1. In-N cleavage TS with OH⁻ in water, InF2(H2O)-NHIn(OH)2(H2O) cluster model of InN, 3 further explicit waters, etchant at 1 mol/L, hydrolysis; at this point: In-N breaks: B3LYP-D4/C-PCM In-N distance (bond to the leaving group) 3.130 Å, magnitude of the imaginary frequency 120 cm-1